Calculated properties

Formula & Case & Theory & Calculated E_gap (thin slab, incl. surface states, before reaction) [eV] & E_HOMO − E_vac of the slab before the reaction step [eV] & Energy of the slab's lowest unoccupied state relative to the vacuum level before reaction [eV] & Calculated HOMO–LUMO gap of the thin slab at the TS (including surface states) [eV] & Calculated energy gap of the reacted thin slab including surface states once any gaseous product has left [eV] & Slab HOMO energy vs. vacuum after reaction (any gas-phase product removed) [eV] \\
\hline
α-cristobalite SiO2(101) with 4.9 single silanols per nm² & reaction O-BMe2* + NH3 → O-BMe(NH2)* + CH4 (co-reactant's ligand exchange; following O-H* + BMe3 → O-BMe2* + CH4; the grafted B is bonded to one O of the surface), 1.63 nm² cell & HSE06-D3(BJ)//r²SCAN+rVV10 & 6.81 & -8.09 & -1.28 & 6.15 & 6.72 & -7.90 \\